Formula & Space group & Functional & Result \\
\hline
Sn2MnY & No. 55 & DFT (r2SCAN) & Mn–Sn nearest-neighbor distance 2.75 Å; nearest-neighbour Sn–Sn distance 2.85 Å; Y–Sn nearest-neighbor distance 3.03 Å \\
orthorhombic ZnRh$_{6}$Mg$_{5}$ & Immm & DFT (r2SCAN) & Rh–Zn nearest-neighbor distance 2.61 Å; Mg–Rh nearest-neighbor distance 2.64 Å \\
monoclinic WCaSr$_{2}$O$_{6}$ & P2$_{1}$/c & DFT (r2SCAN) & W–O nearest-neighbor distance 1.93 Å; Ca–O nearest-neighbor distance 2.29 Å; Sr–O nearest-neighbor distance 2.50 Å \\
rhombohedral Ca$_{8}$AsP$_{3}$Br$_{4}$ & R$\bar{3}$m & r2SCAN+rVV10 & Ca–P nearest-neighbor distance 2.82 Å; Ca–As nearest-neighbor distance 2.86 Å; Ca–Br nearest-neighbor distance 3.16 Å \\
V2Mo3 & R-3m & DFT (r2SCAN) & nearest-neighbour Mo–Mo distance 2.65 Å; V–Mo nearest-neighbor distance 2.65 Å \\
Ca4MgZn2 & R-3m & DFT (r2SCAN) & Ca–Zn nearest-neighbor distance 3.13 Å; Ca–Mg nearest-neighbor distance 3.27 Å \\
monoclinic Bi$_{2}$Mg & C2/m & r2SCAN+rVV10 & Mg–Bi nearest-neighbor distance 3.04 Å; nearest-neighbour Bi–Bi distance 3.10 Å \\
FrNiGaF6 & Imma & r2SCAN+U & Ga–F nearest-neighbor distance 1.87 Å; Ni–F nearest-neighbor distance 1.97 Å; Fr–F nearest-neighbor distance 3.07 Å \\
Nb5MoRu2 & I4/mmm & DFT (r2SCAN) & Nb–Mo nearest-neighbor distance 2.77 Å; nearest-neighbour Nb–Nb distance 2.77 Å; Nb–Ru nearest-neighbor distance 2.77 Å \\
Sc3CoAl3Ge2 & P-62m & DFT (r2SCAN) & Co–Al nearest-neighbor distance 2.51 Å; Al–Ge nearest-neighbor distance 2.61 Å; Sc–Co nearest-neighbor distance 2.66 Å \\
orthorhombic InPd$_{2}$Y$_{6}$ & Immm & DFT (r2SCAN) & Y–Pd nearest-neighbor distance 2.76 Å; Y–In nearest-neighbor distance 3.13 Å \\
monoclinic Pt$_{2}$La$_{5}$Ge$_{5}$ & C2/m & DFT (r2SCAN) & Pt–Ge nearest-neighbor distance 2.58 Å; nearest-neighbour Ge–Ge distance 2.97 Å; La–Ge nearest-neighbor distance 3.06 Å; La–Pt nearest-neighbor distance 3.14 Å \\
La4IrPSe2 & P2/m & r2SCAN+rVV10 & La–Ir nearest-neighbor distance 2.81 Å; La–P nearest-neighbor distance 2.94 Å; La–Se nearest-neighbor distance 3.07 Å \\
tetragonal SnK$_{2}$Br$_{6}$ & P4/mnc & r2SCAN+rVV10 & Sn–Br nearest-neighbor distance 2.61 Å; K–Br nearest-neighbor distance 3.41 Å \\
hexagonal Sn$_{2}$Rh$_{4}$YLa & P$\bar{6}$m2 & DFT (r2SCAN) & Rh–Sn nearest-neighbor distance 2.67 Å; Y–Rh nearest-neighbor distance 2.97 Å; La–Rh nearest-neighbor distance 3.08 Å \\
monoclinic ScHo$_{2}$Tl$_{3}$S$_{6}$ & C2/m & r2SCAN+rVV10 & Sc–S nearest-neighbor distance 2.61 Å; Ho–S nearest-neighbor distance 2.71 Å; Tl–S nearest-neighbor distance 3.17 Å \\